| Compound | Space group | Case | Theory | Density of states within about 0.4 eV of the Fermi level [states/eV per atom] |
|---|---|---|---|---|
| monoclinic Au8Zn2Al | C2/m, no. 12 | (100) in-plane biaxial strain of -3%, no out-of-plane cell relaxation | HISS | 0.213 |